- WN in Pm-3m, ruthenium impurity atoms dissolved, rich limits set by the pure elements or spontaneous vacancies, ignoring other compounds: RPBE on r²SCAN geometries (remark: not checked against measurements; this route is in doubt) equilibrium activation energy of diffusion as an interstitial, from its most stable site (W-rich) 5.34 eV, equilibrium activation energy of diffusion as an interstitial, from its most stable site (N-rich) 5.81 eV
- Ti2N in P42/mnm, dissolved Ni, rich limits set by the pure elements or spontaneous vacancies, ignoring other compounds: RPBE on r²SCAN geometries (remark: not checked against measurements) equilibrium activation energy of diffusion as an interstitial, from its most stable site (Ti-rich) 1.10 eV, equilibrium activation energy of diffusion as an interstitial, from its most stable site (N-rich) 2.36 eV